First-principles data

* Cs2CdO2 (space group C2/m): r²SCAN+rVV10 (remark: without LO-TO splitting) highest zone-center phonon frequency 553 cm-1
* nepheline (KNa3Al4Si4O16): DFT-r2SCAN (remark: has imaginary modes; without LO-TO splitting) highest zone-center phonon frequency 1120 cm-1